rVV10 run on CaS5Sn2 (No. 59), sheet, 3 layers finished: IP = 6.42 eV
DFT-r2SCAN run on CdCu2S4Si(100) (No. 121), 5.4 Å film finished: IP = 5.74 eV
DFT-r2SCAN run on Cd5Se2Te3 (Imm2), (100) surface, 4.5 Å film finished: IP = 5.76 eV
DFT (LDA) run on ordered InTe0.125S0.25Se0.625 (No. 6), sheet, 2 layers (remark: doubtful) finished: IP = 5.62 eV
DFT-HSE06 run on Ag2RaSe4Si(100) (No. 23), 10.3 Å film (remark: doubtful: the cells may differ in a second way, such as a distortion that only some of them made, so their differences needn't come from the stated change) finished: IP = 5.29 eV
DFT-HSE06 run on AuBaSn(100) (No. 44), 4.9 Å film (remark: doubtful: this k-mesh is coarse for a metal) finished: IP = 2.86 eV
DFT (LDA) run on AlCl4Cs(100) (No. 62), 5.8 Å film finished: IP = 7.52 eV
DFT-r2SCAN run on AlH4Li(001) (No. 88), 10.4 Å film finished: IP = 6.89 eV
HISS run on Br3CsMn(10-10) (No. 194), 6.5 Å film (remark: not the ground state) finished: IP = 6.41 eV
DFT-PBEsol run on BaAl2Te4 (P4/nbm), (100) surface, 8.4 Å film finished: IP = 5.53 eV
DFT-r2SCAN run on Ba3Cu2O5, (010) film, about 8 Å thick (on the ordered crystal's own axes), with Ca for the outermost Ba finished: IP = 3.53 eV
DFT-PBEsol run on CuK2S4V(100) (No. 70), 4.0 Å film finished: IP = 3.78 eV
DFT-r2SCAN run on BeZn3S4 (I-42m), (100) surface, 7.8 Å film finished: IP = 6.55 eV
HSE06@PBE run on In4AlGa3S6Se2, sheet finished: IP = 6.65 eV
mTASK run on BeS2Zn(010) (No. 26), 18.8 Å film finished: IP = 6.22 eV
DFT-HSE06 run on SiGe (Pnnm), (100) surface, 11.1 Å film, hydrogen-capped finished: IP = 5.16 eV